Compound  Symmetry  System  Functional  Maximum atomic displacement in the host lattice [Å]
PbCdSeTe  P1  neutral Te interstitial, 36-atom cell  rVV10  2.205
Ge2Si3  I41  neutral Li interstitial, 40-atom cell  r2SCAN meta-GGA  0.089
CuPt$_{4}$Se$_{8}$  R$\bar{3}$m, No. 166  neutral $\mathrm{Pt_{i}}$ center, 26-atom simulation cell  r2SCAN meta-GGA  0.432
CaNi$_{4}$Sn$_{2}$Sr  P$\bar{6}$m2, No. 187  neutral $\mathrm{V_{Ca}}$ center, 32-atom simulation cell  r2SCAN meta-GGA  0.134